Computed values

r2SCAN molecular dynamics predicts that the recoil ejection of O from the surface of bare (110)-oriented RuO2 surface (outermost O atom with 2 O-Ru bonds to the surface, recoil along the outward surface normal, 1.18 nm² cell, 0 K) (remark: not checked against measurements; r2SCAN probably overstates the slab's magnetism) has a recoil ejection threshold of 5.86 eV and a threshold recoil energy / frozen-atom removal energy of 1.05.
r2SCAN+rVV10 gives the band of the antisymmetric deformation of CH3 bonded to O (2 modes per cell) at the reacting site before the step OMe* → H2C=O* + H* (earlier: OMe is adsorbed alone) on bare Ru(0001) (1.0 nm² cell) (remark: not checked against measurements) a surface-normal component of the infrared intensity per cell of 0.0 km/mol.
HSE06 on r2SCAN geometries gives an O atom (bonded to 1 In and 3 Zn; 3.21 Å from the defect) at interstitial H (charge -1; as a hydroxyl; nearest metals Zn at 2.3 Å, Zn at 2.5 Å, Zn at 2.7 Å, In at 2.7 Å and In at 2.7 Å) in non-crystalline In-Zn oxide of metal composition In:Zn = 1:3 (remark: such values missed their lab check; a learned potential made the glass; it may ionize in a larger cell; metals trap two of the electrons, and in HSE06 such forms are almost never as stable as charge +1) a ¹⁷O NMR quadrupolar coupling parameter C_Q of -3.11 MHz.
DD-PBE0 on HSE06 geometries gives a Sr-on-Hf substitution in HfO2 [Pca21] (charge -1, spin 1/2, about C1 symmetry, nucleus: O with 1 O at 2.07 Å, 2 Hf at 2.08 Å and 1 Sr at 2.33 Å, with the most spin) (remark: this charge is never the stable one; the electron may be partly the host's own) a ¹⁷O isotropic hyperfine coupling constant of -51.2 MHz, an anisotropic ¹⁷O hyperfine coupling constant b (A∥ = a + 2b) of -95.4 MHz, an electric quadrupole interaction constant eQV_zz/h of O-17 of -9.79 MHz and a Voronoi spin population of the atom of 0.587 electrons.
HSE06-D3(BJ)//r2SCAN+rVV10 predicts that the reaction Sn(CH3COO)* + 3 F* → Sn vacancy + SnF3(CH3COO)(g) at a top Sn atom (originally bonded to 6 F) on SnF4(001) surface (lateral cell area of 1.65 nm²) (remark: not checked against measurements) has a desorption energy of the etching product of 3.87 eV.
optB88-vdW//rev-vdW-DF2 gives SiH3 adsorbed on Si-terminated IrSi(011) (axes b < a < c) precovered with 8.9 Cl per nm² (simulation cell of 1.57 nm² in the surface plane) (remark: the same calculation in rev-vdW-DF2 missed its lab check on clean surfaces; an adsorbed state may be short-lived) a shift in adsorption energy vs. the clean surface (positive if weaker) of 0.32 eV.
HSE06-D3(BJ) on r2SCAN+rVV10 geometries predicts that single-layer ZrSe2 stacked on polar single-layer Ga2Se3 with the α-In2Se3 structure (cells: 1×1 on 1×1, strained to fit: polar layer, polar-layer dipole: from away (initial) to toward ZrSe2 (final)) (remark: not checked against measurements) has a change in the vacuum-to-vacuum electrostatic potential difference, Δ(φ_above − φ_below) of 2.592 V.
r2SCAN predicts that GaN, layered hexagonal, buckling suppressed by constraint, cation-site dopants Ca (8.33%) and Zr (8.33%) (Ga40Ca4Zr4N48 SQS supercell, one configuration, coherent with wurtzite (0001) at +2% biaxial strain) (remark: not checked against measurements) has a relative energy with respect to the wurtzite film of 346.6 meV per formula unit.
rev-vdW-DF2//r2SCAN+rVV10 gives the etch step (*Si)SiCl3 + *Si-Cl → *Si-*Si + SiCl4(g), where the two that stay were already bonded before the step (SiCl4 leaving, with a neighbour's Cl; once the site has reacted with 2 Cl2; Ge in place of one of the site's Si neighbours) on Si(100) 2×1 with both atoms of every dimer bearing one Cl (lateral cell area of 1.18 nm²) (remark: not checked against measurements; includes the strain of a crowded layer; other bonds change too) a reaction energy excluding product desorption of -1.21 eV.
dielectric-dependent range-separated hybrid r2SCAN gives interstitial Al inside the layer in free-standing monolayer 2H-WS2 (remark: a further charge may be stable) a favoured charge state q for EF in the middle of the gap of 0.00 e, a stable charge state, max. of 0.00 e and a most negative stable charge state of -1 e.
PBEsol ΔSCF on r2SCAN geometries predicts that a B-on-N antisite paired with a Mg-on-B substitution in h-BN (at the measured lattice, charge +1, atom: Mg with 5 N at 2.26 to 2.69 Å and 7 B at 2.30 to 2.68 Å, part of the defect) (remark: such values missed their lab check, which had only other elements; the frozen core may make Mg's shifts 10 to 20% too large; less sure, as charge may have moved towards the hole) has a ΔEB(Mg 2p) relative to Mg_B (q = -1) of 4.69 eV.
LAK gives Au3Hf [Pmmn] (with b the longer of the a and b axes) (remark: not checked against measurements) a (ρ₀λ)_a, constant mean free path of 16.0 ×10⁻¹⁶ Ω m², a resistivity–mean free path product for transport along b, constant-λ approximation of 9.47 ×10⁻¹⁶ Ω m², a ρλ along the c axis at constant λ of 21.9 ×10⁻¹⁶ Ω m² and a direction-averaged ρ₀λ product (constant mean free path approximation) of 14.0 ×10⁻¹⁶ Ω m².
r2SCAN predicts that an O atom (bonded to 3 In and 1 Ga; 3.46 Å from the defect) at interstitial H (charge +1; as a hydroxyl; nearest metals Ga at 2.4 Å, Ga at 2.5 Å, In at 2.6 Å, In at 2.6 Å and In at 2.7 Å) in non-crystalline In-Ga oxide of metal composition In:Ga = 1:1 (remark: such values missed their lab check; a learned potential made the glass) has a ¹⁷O NMR quadrupolar coupling parameter C_Q of 3.13 MHz and a quadrupole asymmetry parameter η of 0.38.
HSE06 on r2SCAN+rVV10 geometries gives polar orthorhombic (Pca21) Hf0.75Zr0.25O2 with Ti on 3.12% of the cation sites (zero pressure, single Hf23Zr8TiO64 SQS realization, lowest switching path found with all atoms free to move independently, 32 f.u.) a theoretical VBM–CBM gap (at the transition state) of 4.75 eV.
PBEsol gives GaSb [F-43m] (in hydrostatic tension) a σ_hyd (tensile, mean linear strain 12%) of 7.70 GPa, a σ_hyd (tensile, mean linear strain 14%) of 7.81 GPa, a σ_hyd (tensile, mean linear strain 16%) of 7.77 GPa and a σ_hyd (tensile, mean linear strain 18%) of 7.63 GPa.
LC-ωPBE-D3(BJ)/SMD//B3LYP-D4 gives the breaking of the silicon-silicon bond in Si(SiH3)(OH)2-SiH3 (a molecular model of silicon) by the OH⁻ ion in water (4 additional explicit water molecules, 1 M etchant, associative mechanism) (remark: this method missed its lab check; the change with temperature is unreliable) a log10 of the pseudo-first-order Eyring rate constant per bond in s⁻¹ at 80 °C and 1 mol/L etchant of 4.0.